ferroelectric Pca2_1 Hf0.5Zr0.5O2(001) film sandwiched between O-terminated IrO2(100) electrodes under short-circuit conditions, 8 cation planes thick, ordered alloy, rutile IrO2 strained to fit the film, abrupt single-domain model, polarization counted from cubic fluorite, with 1/2 O added and 1/2 H added for each outermost cation at its top interface, polarized away from the top interface, at the interface that the polarization points toward / r2SCAN+rVV10 (remark: not checked against measurements; the film reconstructed here) / number of contacts per unit area between film O and electrode Ir atoms 7.6 per nm² / d_min(O_film–Ir_electrode) 1.90 Å / mean interfacial bond length between film O and electrode Ir 2.02 Å / number of contacts per unit area between film Hf and electrode O atoms 5.0 per nm² / d_min(Hf_film–O_electrode) 2.04 Å / mean interfacial bond length between film Hf and electrode O 2.13 Å
short-circuited Ir(111)/Hf0.5Zr0.5O2(111)/Ir(111) capacitor with the film in the ferroelectric Pca2_1 phase, 6 cation planes thick, ordered alloy, fcc Ir strained to fit the film, abrupt single-domain model, polarization counted from cubic fluorite, with 1 O added for each outermost cation at its top interface, polarized toward the top interface, at the interface that the polarization points away from / r2SCAN+rVV10 (remark: not checked against measurements) / number of contacts per unit area between film O and electrode Ir atoms 8.8 per nm² / d_min(O_film–Ir_electrode) 1.98 Å / mean interfacial bond length between film O and electrode Ir 2.14 Å / number of contacts per unit area between film Hf and electrode Ir atoms 15.5 per nm² / d_min(Hf_film–Ir_electrode) 3.02 Å / mean interfacial bond length between film Hf and electrode Ir 3.46 Å